NiSi (Pnma), randomly placed Si vacancies, 12.0 per 100 lattice sites, or 24% of the Si sites by DFT (PBEsol) (remark: the lattice partly rebuilt itself on relaxing; a cell changed shape, which a film might not allow) => root-mean-square displacement of atoms from their ideal lattice positions 1 Å, largest principal strain against the perfect crystal at equal volume (in any cell, uncertain by up to 2 points) 11.6 %
HCN(a) → CN(a) + H(a) on TiN(100)-N/Ti by harmonic transition-state theory on optB88-vdW//rev-vdW-DF2 (remark: the same calculation in rev-vdW-DF2 missed its lab check on barriers) => log10 k_fwd (s⁻¹) at 200 °C 6.4, log10 k_fwd (s⁻¹) at 300 °C 7.8, log10 k_fwd (s⁻¹) at 400 °C 8.8, log10(k_rev/s⁻¹) at 300 °C, per site at unit coverages 5.5, log10 of the probability of reaction per surface impingement from the gas at 300 °C -2.7